DFT results

β-Sn3N4 (#176) by PET-OMat-S (machine-learned potential) -> elastic tensor component C44 20.22 GPa, Poisson's ratio from the Hill-averaged bulk and shear moduli 0.376, theoretical Vickers hardness (Hv, empirical model) 4.481 GPa, polycrystalline longitudinal sound velocity 5.113 km s⁻¹, shear sound speed (polycrystalline) 2.281 km s⁻¹, θD from elastic constants 297.1 K [experiment: Sn3N4 (γ, spinel, Fd-3m): Vickers hardness 11 GPa]
Ca4Sb2Se (#187) by PET-OMat-S (machine-learned potential) -> elastic tensor component C44 7.70 GPa